{"compound": "NaSr4GdYAl(BO3)6", "space_group": "P1", "method": "hybrid DFT (HSE06)", "calculated min. direct gap [eV]": 6.67}
{"compound": "TiNbO3(PO4)", "space_group": "Pc", "method": "hybrid DFT (HSE06)", "calculated min. direct gap [eV]": 4.10}